Calculated properties

An O atom (bonded to 2 In, 1 Ga and 1 Zn; to 1 In, 1 Ga and 1 Zn without the defect; 2.33 Å from the defect) at an O vacancy with one H 2.2 Å away (charge -1; as H on metal; the missing O was bonded to 1 Ga and 2 Zn; the metals nearest to the vacant site are In at 1.6 Å, In at 1.8 Å, Ga at 2.5 Å, Zn at 2.6 Å and Zn at 3.2 Å) in amorphous phase of In-Ga-Zn-O with 2:1:3 cation stoichiometry was studied in HSE06 on r2SCAN geometries (remark: such values missed their lab check; a learned potential made the glass; the structure isn't a minimum in HSE06; metals trap two of the electrons, and in HSE06 such forms are almost never as stable as charge +1; includes a lasting rearrangement of the glass), where its ¹⁷O C_Q equals 2.23 MHz.
Ru on Ti's site in tetragonal SrTiO3 (I4/mcm) (charge -1, spin 1/2, about C4h symmetry, nucleus: O with 1 Ti at 1.89 Å, 1 Ru at 2.00 Å and 3 Sr at 2.68 to 2.85 Å, 2.0 Å from the atom with the most spin, mean of 4 alike) was studied in PBEsol on HSE06 geometries (remark: some of the distortion may be the host's own), where its ¹⁷O hyperfine coupling (Axx + Ayy + Azz)/3 equals -0.01 MHz, its uniaxial hyperfine constant b of the oxygen-17 nucleus (A∥ = a + 2b) equals -8.16 MHz, its ¹⁷O quadrupole coupling constant equals -2.90 MHz and its net spin within the atom's Voronoi cell equals 0.062 electrons.
the reactant complex of the gas-phase abstraction Ru(CH3)Cp(CO)2 + Cl → Ru(CH2)Cp(CO)2 + HCl (multiplicity: doublet) was studied in ωB97M-V//ωB97X-D3(BJ) (remark: not checked against measurements), where its relative enthalpy ΔH at 298 K (isolated reactants taken as zero) equals -76.9 kJ mol⁻¹.
cyclo[CH2CH2CHCHCH2CHCHCH] adsorbed on Rh(100) was studied in rev-vdW-DF2 (remark: some starts fell apart, so it may be short-lived), where its shortest C-Rh distance (adsorbate C, surface Rh) equals 2.12 Å and its length of the longest C-C bond within the adsorbed species equals 1.53 Å.
The etch step (*O)2SiF2 + Cl(g) → (*O)SiClF2 + *O• (Cl• breaking the Si-O back bond, from the Si side; once the site has reacted with 1 HF) on α-cristobalite SiO₂(101) with an F coverage of 4.9 nm⁻² (1.63 nm² supercell) was studied in HSE06-D3(BJ)//r2SCAN+rVV10 (remark: this method missed its lab check on barriers; semilocal DFT tends to lower or remove radicals' barriers), where its activation barrier relative to the adsorbed state equals 1.66 eV, its reverse barrier equals 0.55 eV and its overall barrier (largest rise from any state to a later one) equals 1.66 eV.
An O atom (bonded to 2 Ga and 1 Zn; 2.29 Å from the defect) at an O vacancy holding one H (charge +1; as H on metal; the missing O was bonded to 1 Ga and 3 Zn; nearest metals Zn at 1.7 Å, Zn at 2.0 Å, Ga at 2.1 Å, Zn at 2.9 Å and Ga at 3.4 Å) in a-Ga-Zn-O (cation ratio Ga:Zn = 1:1) was studied in r2SCAN meta-GGA (remark: not checked against measurements; a learned potential made the glass; without the cell's charged background, about 0.2 eV higher per unit of positive charge; with the core hole its sign may differ), where its initial-state oxygen 1s core-electron binding energy minus its mean value in the film without defects equals -0.12 eV and its O 1s binding energy shift in the initial-state approximation, relative to the same atom without the defect equals 0.41 eV.
PtSSe (Se-Pt-S upward) on SnS₂, AbC AcB stacked heterobilayer (registry given bottom first, anions in caps, strained to a shared lattice constant a) was studied in optB86b-vdW (remark: not checked against measurements), where its potential step ΔV (upper minus lower vacuum) equals -628.6 mV, its interlayer shear mode frequency in the rigid-layer approximation equals 17.8 1/cm and its layer-breathing phonon frequency with the layers treated as rigid equals 30.2 1/cm.
a free-standing (110) film of 6 cation layers cut from rutile (P42/mnm) TiO2 (2×1 cell, bare, doped with 2 N for O and 1 O vacancy per 38 Å² cell, dopants in the middle layers) was studied in r2SCAN+rVV10 (remark: not checked against measurements), where its mean Δ bond vector, doped vs undoped, cation layer 1 from the surface, symmetrized over both faces equals 0.03 Å, its mean Δ bond vector, doped vs undoped, cation layer 2 from the surface, symmetrized over both faces equals 0.05 Å and its mean Δ bond vector, doped vs undoped, cation layer 3 from the surface, symmetrized over both faces equals 0.29 Å.
interstitial O in amorphous InGaZnO4 of low density (5.24 g/cm³) (mean over sites) was studied in HSE06 + transition-state theory with r2SCAN prefactors (remark: a learned potential made the glass; not checked against measurements; it may sooner change its charge at some sites; a lower hop is often missed), where its log10 of the excess O²⁻ hopping rate in s⁻¹ over the lowest barrier, charge state -2, at 100 °C equals 0.6, its log10 of the excess O²⁻ hopping rate in s⁻¹ over the lowest barrier, charge state -2, at 250 °C equals 4.0 and its log10 of the excess O²⁻ hopping rate in s⁻¹ over the lowest barrier, charge state -2, at 400 °C equals 5.9.
S_O–V_Zn in wurtzite zinc monoxide (charge -1, spin 1/2, about Cs symmetry, nucleus: Zn with 3 O at 1.95 to 1.96 Å and 1 S at 2.30 Å, 2.3 Å from the atom with the most spin, mean of 2 alike) was studied in HSE06 hybrid DFT (remark: this charge is never the stable one; the isotropic part lacks core polarization), where its smallest-magnitude principal value of the ⁶⁷Zn hyperfine tensor equals -2.98 MHz, its intermediate-magnitude principal value of the ⁶⁷Zn hyperfine tensor equals -8.35 MHz and its largest-magnitude principal value of the ⁶⁷Zn hyperfine tensor equals -11.0 MHz.
Within HSE06 hybrid DFT, the K_Mg defect in Cd1 Mg3 Te4 (P4̄3m) (ordered alloy) (remark: this charge state isn't settled) is found to have a r_min(K–Te), charge state q = 0 of 3.22 Å and an off-center displacement of K (charge state 0) of 0.51 Å.
Within RPBE//rev-vdW-DF2, Ru(cyclo[CH₂CHCHCHCHCH]) on O-precovered Ru(101̄5), O coverage 13.3 nm⁻² (supercell area of 1.35 nm²) (remark: the same calculation in rev-vdW-DF2 missed its lab check on clean surfaces; an adsorbate's ring lies on the surface, and has nearly left its metal; the search may have missed a lower arrangement of the layer; it binds differently on the clean surface) is found to have an adsorption energy relative to that on the clean surface (positive = destabilized) of 1.75 eV.
Within RPBE, N impurity in the Σ17 (410)/[001] symmetrical tilt grain boundary of fcc Cu (Γ = 1/0.79 atoms/nm²) (remark: the same calculation in r2SCAN missed its lab check) is found to have a ΔE_seg for the lowest-energy segregation site, bulk Cu interstitial reference (negative = attractive) of -0.84 eV.
the encounter complex in the gas-phase protolytic reaction of WO(NH₂)₂F₂ with NH₃ yielding WO(NH₂)₃F and HF (multiplicity = 1) was studied in PBE0-D3(BJ)//ωB97X-D3(BJ) (remark: not checked against measurements), where its relative enthalpy ΔH at 298 K (isolated reactants taken as zero) equals -71.4 kJ mol⁻¹.
The reaction Ta-N-H* + AlMe3 → Ta-N-AlMe2* + CH4 (next cycle's ligand exchange; following N-H* + TaCl5 → N-TaCl4* + HCl and then N-TaCl4* + NH3 → N-TaCl3(NH2)* + HCl and then N-TaCl3(NH2)* + NH3 → N-TaCl2(NH2)2* + HCl and then N-TaCl2(NH2)2* + NH3 → N-TaCl(NH2)3* + HCl and then N-TaCl(NH2)3* + NH3 → N-Ta(NH2)4* + HCl; the grafted Ta is bonded to one NH of the surface) on β-Si₃N₄(0001) with NH₂ at 6.0 × 10¹⁴ cm⁻² and NH at 6.0 × 10¹⁴ cm⁻² (cell area 1.50 nm²) was studied in rev-vdW-DF2//r2SCAN+rVV10 (remark: r2SCAN+rVV10 missed its lab check on barriers), where its Ea (largest rise from a local minimum to a saddle point) equals 1.15 eV, its barrier height measured from the separated reactants equals -0.37 eV and its backward activation energy from the adsorbed product complex equals 1.85 eV.
Within ωB97M-V/SMD//B3LYP-D4, the aqueous cleavage of the Sn-O bond of Sn(OH)3-OGa(OH)2(H2O) (a cluster model of an oxide of In, Ga, Zn or Sn, such as IGZO or ITO) by H2O2 (keeping its O-O bond) (3 additional explicit waters, etchant concentration 1 mol/L, via initial coordination of the entering group to the metal) (remark: this method missed its lab check; includes the metal's uptake of water; the metal may hold too few waters; forms with a further bridge, which can be much lower, were left out) is found to have a G(product complex) − G(separated reactants) at 25 °C of -43.1 kJ mol⁻¹.